BiSb₇Te₁₂ in C2/m, interchange of one Bi atom and one Sb atom, charge: 0; r²SCAN+rVV10; energy to exchange two nearby atoms 0.00 eV
BaInAlTe₄ in P4/nbm, interchange of one Al atom and one In atom, charge: 0; r²SCAN+rVV10; energy to exchange two nearby atoms 0.01 eV